{"compound": "cubic PtZn₇", "space_group": "Fm-3m", "system": "platinum-site gold, 1 in 4", "method": "GGA-PBEsol", "density of states within about 0.4 eV of the Fermi level [states/eV per atom]": 0.276}
{"compound": "monoclinic FeF₂", "space_group": "C2/m", "system": "(100) surface, 7.7 Å film", "method": "GGA-PBEsol", "remark": "not the ground state", "work function [eV]": 5.62}
{"compound": "triclinic La₆CN₂", "space_group": "P-1", "system": "(110) surface, 6.2 Å film", "method": "r²SCAN", "density of states within about 0.2 eV of the Fermi level [states/eV per atom]": 0.972}
{"compound": "monoclinic In₄Al₄P₇As", "space_group": "Pm", "system": "neutral indium-site vacancy (site 3 of 4), 32-atom cell, from the pure elements", "method": "PBEsol+D3(BJ)", "remark": "doubtful: it includes the strain energy of another functional's geometry", "formation energy [eV]": 3.85}
{"compound": "monoclinic MnFe₃Ni₄", "space_group": "P2/m", "system": "neutral manganese on the nickel site (next to 8 Fe and 4 Ni), 32-atom cell", "method": "GGA-PBEsol", "remark": "doubtful", "density of states within about 0.4 eV of the Fermi level [states/eV per atom]": 1.061, "spin polarisation near the Fermi level [%]": 7.19, "net spin moment of the cell [μB]": 42.2, "largest spin moment on one atom [μB]": 2.531}
{"compound": "monoclinic ScInS₃", "space_group": "P2₁/m", "system": "2D sheet, 1 layer", "method": "rVV10", "hole mass (harmonic mean over directions) [m_e]": 0.441}
{"compound": "orthorhombic MoO₃", "space_group": "Pnna", "system": "neutral fluorine at an interstitial site, 32-atom cell", "method": "MS0", "remark": "doubtful", "net spin moment of the cell [μB]": 0.334, "largest spin moment on one atom [μB]": 0.048}
{"compound": "trigonal MgCd₃Se₂Te₂", "space_group": "P3m1", "system": "selenium-site chlorine (site 1 of 4), 1 in 12", "method": "GGA-PBEsol", "remark": "doubtful", "substitution energy [eV]": 0.48}
{"compound": "tetragonal Ta₅WRu₄", "space_group": "P4/mmm", "system": "(110) surface, 6.8 Å film", "method": "r²SCAN", "surface energy [J/m2]": 2.47}
{"compound": "trigonal FeAl₆Ge₂", "space_group": "P31m", "system": "germanium-site lead, 1 in 12", "method": "HISS", "remark": "doubtful: the cells may differ in a second way, such as a distortion that only some of them made, so their differences needn't come from the stated change", "density of states within about 0.4 eV of the Fermi level [states/eV per atom]": 0.179}
{"compound": "HgP2", "space_group": "Cm", "system": "(11-20) surface, 6.7 Å film", "method": "GGA-PBEsol", "surface energy [J/m2]": 0.40}
{"compound": "trigonal Zr₂Ge", "space_group": "P31m", "system": "neutral germanium-site vacancy (site 2 of 2), 27-atom cell, Ge-rich", "method": "PET-OMat-S (machine-learned potential)", "formation energy [eV]": 3.42}
{"compound": "CdZnTe2", "space_group": "C2", "system": "Al substituting for Cd (site 2 of 3), 1 in 9", "method": "r²SCAN", "remark": "doubtful", "substitution energy [eV]": 1.18}
{"compound": "trigonal SrYPt₂P₂", "space_group": "P-3m1", "method": "OFR2", "computed band gap [eV]": 0.00}
{"compound": "cubic NbMoCr₄", "space_group": "F-43m", "system": "molybdenum-site tungsten, 1 in 4", "method": "AM05", "density of states within about 0.4 eV of the Fermi level [states/eV per atom]": 1.290}
{"compound": "CaRu2C2", "space_group": "I4/mmm", "system": "(100) surface, 3.8 Å film", "method": "HISS+SOC", "remark": "doubtful: it includes the strain energy of another functional's geometry", "surface energy [J/m2]": 1.39}
{"compound": "Rb3NaRu2O8", "space_group": "P-3m1", "system": "neutral O vacancy (2-fold site), 42-atom cell, from the pure elements", "method": "MACE-MPA-0 (machine-learned potential)", "formation energy [eV]": 2.20}
{"compound": "NiAu2In", "space_group": "I4/mmm", "system": "(100) surface, 8.1 Å film", "method": "HISS", "remark": "doubtful: it includes the strain energy of another functional's geometry", "surface energy [J/m2]": 1.15}
{"compound": "rhombohedral Cu₃Al₄", "space_group": "R-3m", "system": "(11-20) surface, 7.0 Å film", "method": "GGA-PBEsol", "density of states within about 0.2 eV of the Fermi level [states/eV per atom]": 0.419}
{"compound": "orthorhombic Pd₅CuGa₆", "space_group": "Cmmm", "method": "r2SCAN+D3(BJ)", "density of states within about 0.4 eV of the Fermi level [states/eV per atom]": 0.286}
{"compound": "Ta2GaC MAX phase", "space_group": "P63/mmc", "system": "Zr substituting for Ta, 1 in 16", "method": "GGA-PBEsol", "substitution energy [eV]": -0.58}
{"compound": "tetragonal VRu₂Si", "space_group": "P4/mmm", "method": "HISS", "density of states within about 0.4 eV of the Fermi level [states/eV per atom]": 0.207, "spin polarisation near the Fermi level [%]": 93.62, "largest spin moment on one atom [μB]": 1.382}
{"compound": "Fe3Co2", "space_group": "I4/mmm", "system": "(001) surface, 21.1 Å film", "method": "HSE", "remark": "doubtful: it includes the strain energy of another functional's geometry", "surface energy [J/m2]": 2.55}
{"compound": "rhombohedral RbPt₂Se₃", "space_group": "R-3m", "method": "r²SCAN", "hole mass (harmonic mean over directions) [m_e]": 1.168}